DFT results

* substrate-free Hf0.5Zr0.5O2 film with a thickness of 8 cation layers, cut parallel to the (011) plane of the polar Pca21 crystal, c-axis polarization, alternating hafnium and zirconium planes, uptake of 1 NH2⁻ per 37 Å² on the positive face and as many H⁺ on the negative face: r2SCAN+rVV10 (remark: the same calculation in HSE06 missed its lab check; sensitive to the arrangement of H; the k-mesh can miss a band edge) bulk-referenced ionization potential of the positively polarized surface 7.08 eV, ionization energy from the bulk VBM at the negative polar surface 6.15 eV